Ni$_9$Pt$_2$Sb (P4/mmm, #123) | DFT (r2SCAN) | 3d orbital population per Ni atom (occupied states): 8.8 | normalized first moment of the occupied Ni 3d projected density of states about E$_F$: -2.07 eV | 5d orbital population per Pt atom (occupied states): 9.1 | normalized first moment of the occupied Pt 5d projected density of states about E$_F$: -3.91 eV | 5s orbital population per Sb atom (occupied states): 1.6 | normalized first moment of the occupied Sb 5s projected density of states about E$_F$: -11.11 eV
BaAl$_3$Br$_{12}$ (R3c, #161) | r2SCAN+rVV10 | 5p orbital population per Ba atom (occupied states): 6.0 | normalized first moment of the occupied Ba 5p projected density of states about E$_F$: -11.27 eV | 3p orbital population per Al atom (occupied states): 1.5 | 4p orbital population per Br atom (occupied states): 5.4 | normalized first moment of the occupied Br 4p projected density of states about E$_F$: -1.25 eV
TiFe6Ga (Cmmm) | DFT (r2SCAN) | 3d orbital population per Ti atom (occupied states): 3.0 | normalized first moment of the occupied Ti 3d projected density of states about E$_F$: -2.20 eV | 3d orbital population per Fe atom (occupied states): 6.8 | normalized first moment of the occupied Fe 3d projected density of states about E$_F$: -2.46 eV | 4s orbital population per Ga atom (occupied states): 1.3 | normalized first moment of the occupied Ga 4s projected density of states about E$_F$: -7.63 eV
Mn3Ni12Ge (P4/mmm) | DFT (r2SCAN) | 3d orbital population per Mn atom (occupied states): 5.7 | normalized first moment of the occupied Mn 3d projected density of states about E$_F$: -2.59 eV | 3d orbital population per Ni atom (occupied states): 8.8 | normalized first moment of the occupied Ni 3d projected density of states about E$_F$: -2.16 eV | 4s orbital population per Ge atom (occupied states): 1.5 | normalized first moment of the occupied Ge 4s projected density of states about E$_F$: -9.90 eV
Mg$_8$Cu$_2$Zn (Immm, #71) | DFT (r2SCAN) | 3d orbital population per Cu atom (occupied states): 9.9 | normalized first moment of the occupied Cu 3d projected density of states about E$_F$: -3.21 eV | 3d orbital population per Zn atom (occupied states): 10 | normalized first moment of the occupied Zn 3d projected density of states about E$_F$: -7.49 eV
Eu$_2$Os$_2$Si$_2$B (C2/m, #12) | DFT (r2SCAN) | 5d orbital population per Eu atom (occupied states): 1.7 | normalized first moment of the occupied Eu 5d projected density of states about E$_F$: -3.06 eV | 4f orbital population per Eu atom (occupied states): 6.7 | normalized first moment of the occupied Eu 4f projected density of states about E$_F$: -0.37 eV | 5d orbital population per Os atom (occupied states): 7.1 | normalized first moment of the occupied Os 5d projected density of states about E$_F$: -2.86 eV
FrPaB2O6 (Pmn21) | DFT (r2SCAN) | 6d orbital population per Pa atom (occupied states): 1.6 | centre of gravity of the occupied Pa 6d states with respect to the top of the valence band: -3.17 eV | 5f orbital population per Pa atom (occupied states): 1.5 | centre of gravity of the occupied Pa 5f states with respect to the top of the valence band: -1.84 eV | 2p orbital population per B atom (occupied states): 1.0 | centre of gravity of the occupied B 2p states with respect to the top of the valence band: -4.31 eV
BiSbTe$_3$ (P2/m, #10) | r2SCAN+rVV10 | 5s orbital population per Te atom (occupied states): 1.9 | centre of gravity of the occupied Te 5s states with respect to the top of the valence band: -11.11 eV | 5p orbital population per Te atom (occupied states): 4.3 | centre of gravity of the occupied Te 5p states with respect to the top of the valence band: -2.60 eV